We ran B3LYP on InMnGaF6 [#149] and found that its computed band gap is 4.5 eV.
We ran HSE on WCo4NiSi9 [#160] (-1.2% uniaxial deformation along [1-100]) and found that its computed band gap is 0.0 eV.
When sodium yttrium oxide (NaYO2) [#166] is calculated with DSH, the computed band gap is 7.4 eV.
We ran LDA on VSn [#139] and found that its computed band gap is 0.0 eV.
We ran HSE on Zn2TiSe4 [#121] and found that its computed band gap is 1.9 eV.
We ran r2SCAN+D3(BJ) on tellurium tetraiodide (TeI4) [#141] ((001) in-plane biaxial strain of -1.2%) and found that its computed band gap is 1.8 eV.
When Na2La2SbCl5 [#139] (fixed Na2La2AsCl5 cell) is calculated with rev-vdW-DF2, the computed band gap is 0.0 eV.
We ran r2SCAN+rVV10 on Ni2S2ClI [#25] and found that its computed band gap is 0.0 eV.
When Cs2LiAlH6 [#225] is calculated with DSH, the computed band gap is 4.1 eV.
We ran HSE on NaNi2In2 [#12] and found that its computed band gap is 0.0 eV.
We ran r²SCAN on Y2Pt [Pnma] (+2% biaxial strain in the (100) plane, other dimensions held) and found that its computed band gap is 0.0 eV.
When Fe2Ti3O8 [C2/m] is calculated with GGA-PBEsol, the computed band gap is 0.0 eV.
When C7H12Cl6N6O6 [#5] (under 3 GPa) is calculated with HSE06+D3(BJ), the computed band gap is 5.3 eV.
We ran LDA on MoIr2Co [#63] ((001) in-plane biaxial strain of +0.75%) and found that its computed band gap is 0.0 eV.
We ran GW (G0W0 from r2SCAN) on Ba4Sr3MgSn4 [#6] and found that its computed band gap is 0.5 eV.
We ran HSE on NiAg [Pmma] (no spin) and found that its computed band gap is 0.0 eV.